DFT results

[r²SCAN] MgSn in R-3m: bulk modulus = 50 GPa
[r²SCAN] ordered K2CdSn0.5Ge0.5 in Amm2: bulk modulus = 16 GPa
[r²SCAN] Y4MgAgZn2 in R-3m: bulk modulus = 60 GPa
[r²SCAN] Al1 Mn1 Si1 in P4/nmm: bulk modulus = 135 GPa
[r2SCAN+rVV10] C14H30N4O10 in P-1: bulk modulus = 19 GPa
[r²SCAN] Cr3 Nb2 Si1 in P6_3/mmc: bulk modulus = 240 GPa
[r²SCAN] P4 Ru6 Zr1 in P-6m2: bulk modulus = 263 GPa
[r²SCAN] Ca3 Mn1 N8 Nb3 in R-3m: bulk modulus = 183 GPa
[r²SCAN] Cs1 H4 O5 Sb1 in P-1: bulk modulus = 27 GPa
[r²SCAN] LaSbO4 in P21/c: bulk modulus = 149 GPa
[r²SCAN] Hf4 N3 Si1 in P6_3/mmc: bulk modulus = 224 GPa
[r²SCAN] HfNbB3 in Cmcm: bulk modulus = 265 GPa
[r²SCAN] Ba1 La1 Ni2 in Amm2: bulk modulus = 22 GPa
[r²SCAN] Nb2 Pd1 Ti1 in P4mm: bulk modulus = 168 GPa
[r²SCAN] Mg1 Rh2 Si2 Y1 in P-3m1: bulk modulus = 123 GPa
[r2SCAN+rVV10] SrAu2GeSe4 in I222: bulk modulus = 33 GPa
[r2SCAN+rVV10] As1 Ba1 F1 Se2 in P-1: bulk modulus = 24 GPa
[r²SCAN] Co1 V1 in Pm-3m: bulk modulus = 210 GPa
[r²SCAN] Al6 Ru5 Zn1 in Immm: bulk modulus = 197 GPa
[r2SCAN+U] Ag1 Bi1 F6 Ni1 in P-31c: bulk modulus = 47 GPa
[r2SCAN+rVV10] Cu2 I3 Rb1 in Cmcm: bulk modulus = 18 GPa
[r²SCAN] Au2 Ba5 Zn1 in I4/mcm: bulk modulus = 20 GPa
[r2SCAN+U] NiMnV2O7 in C2: bulk modulus = 117 GPa
[r²SCAN] O4 Sn1 Ti1 in Cm: bulk modulus = 198 GPa
[r²SCAN] Ag1 Ba8 Ir1 Pt2 in P2/m: bulk modulus = 22 GPa
[r2SCAN+rVV10] C14H24F4N4Ti in P-1: bulk modulus = 15 GPa
[r²SCAN] Co1 Mg4 Sn1 in Immm: bulk modulus = 50 GPa
[r²SCAN] Au5 Sr3 in Cmcm: bulk modulus = 40 GPa
[r²SCAN] Ga2 Ir3 Ni3 in Pmmm: bulk modulus = 241 GPa
[r²SCAN] Ge1 Sc2 Zn16 in R3m: bulk modulus = 95 GPa
[r²SCAN] Al1 Ca3 Zn3 in C2/m: bulk modulus = 42 GPa
[r²SCAN] SrNi6Ge4 in P-6m2: bulk modulus = 144 GPa